First-principles data

According to r²SCAN, the (150) surface plane of orthorhombic Hf$_{3}$N$_{2}$ in Immm has a work function of 2.96 eV.
At the r²SCAN level, the (111) surface plane of δ-NiIn in Pm$\bar{3}$m (nonmagnetic calculation) shows a work function of 4.46 eV.
At the r²SCAN level, the (010) surface of Fe5Ga3Ge2 in Cmcm shows a work function of 4.69 eV.
At the r²SCAN level, a NdNi2Sn2(112) slab in #129 (without spin polarization) shows a work function of 4.02 eV.
According to r2SCAN+rVV10, the (110) surface plane of cubic Zr$_{3}$AlO in Pm$\bar{3}$m has a work function of 3.28 eV.
According to r²SCAN, the (010) surface plane of triclinic Ta$_{8}$Nb$_{3}$W$_{2}$ in P$\bar{1}$ has a work function of 4.08 eV.
According to r2SCAN+rVV10, the (010) surface of Sr2Pd2Sb in C2/c has a work function of 3.14 eV.
At the r2SCAN+rVV10 level, the (100) surface plane of monoclinic Zr$_{8}$ON$_{2}$ in C2/m shows a work function of 3.50 eV.
At the r²SCAN level, the (10$\bar{1}$0) surface plane of hexagonal CaLaIn in P6$_{3}$/mmc shows a work function of 3.15 eV.
According to r2SCAN+rVV10, the (100) surface plane of orthorhombic Na$_{2}$SnBi in Pbcm has a work function of 2.75 eV.
At the r²SCAN level, the (10$\bar{1}$4) surface plane of rhombohedral Pd$_{6}$Al in R$\bar{3}$m shows a work function of 4.82 eV.
According to r²SCAN, the (01$\bar{1}$8) surface plane of rhombohedral BaGa in R$\bar{3}$m has a work function of 2.36 eV.
At the r2SCAN+rVV10 level, the (001) surface of Sc5Ru in C2/m shows a work function of 3.25 eV.
According to r²SCAN, the (001) surface of Sc4In2O in I4/mmm has a work function of 3.62 eV.
At the r²SCAN level, the (101) surface plane of orthorhombic Rh$_{3}$Sn$_{4}$ in Pnma shows a work function of 4.36 eV.
According to r²SCAN, the (133) surface plane of orthorhombic PaZrCo in Fddd (nonmagnetic calculation) has a work function of 3.44 eV.
At the r²SCAN level, the (10$\bar{1}$3) surface plane of hexagonal LiPdSi in P6$_{3}$/mmc shows a work function of 3.90 eV.
At the r²SCAN level, the (210) surface of HfMoGe in Pnma shows a work function of 4.40 eV.
According to r²SCAN, the (0001) surface plane of hexagonal ScAl$_{2}$B$_{6}$ in P6/mmm has a work function of 4.23 eV.
According to r²SCAN, the (20-1) surface of ZnHf6N3 in P21/m has a work function of 4.16 eV.
According to r²SCAN, the (111) surface of Heusler ScPd2Sn in Fm-3m has a work function of 4.65 eV.
At the r²SCAN level, the (013) surface plane of triclinic Ti$_{7}$Ta$_{8}$PtC$_{16}$ in P$\bar{1}$ shows a work function of 3.91 eV.
At the r²SCAN level, the (10$\bar{1}$3) surface plane of hexagonal Hf$_{2}$InN in P6$_{3}$/mmc shows a work function of 3.95 eV.
According to r²SCAN, the (101) surface plane of tetragonal Fe$_{5}$Pt$_{4}$ in I4/mmm has a work function of 4.44 eV.
At the r²SCAN level, the (031) surface plane of orthorhombic ZrFeCo in Imma shows a work function of 3.81 eV.
According to r²SCAN, the (100) surface plane of monoclinic Ca$_{3}$CuAg in P2$_{1}$/m has a work function of 2.96 eV.
According to r²SCAN, the (221) surface of Mg2AgAl in Cmcm has a work function of 3.93 eV.
According to rev-vdW-DF2, the (10$\bar{2}$) surface plane of monoclinic ZrTe$_{2}$S in P2$_{1}$/m has a work function of 4.83 eV.
According to r2SCAN+rVV10, the (10$\bar{1}$0) surface plane of anti-CdI2-type disilver monofluoride has a work function of 5.07 eV.
At the r²SCAN level, the (103) surface plane of orthorhombic La$_{3}$Pd$_{4}$P$_{4}$ in Immm shows a work function of 2.81 eV.
At the r²SCAN level, the (041) surface plane of orthorhombic Ca$_{5}$Al$_{2}$Sb$_{6}$ in Pbam shows a work function of 4.22 eV.
At the r²SCAN level, the (010) surface of Ba6Pd in Pnma shows a work function of 2.33 eV.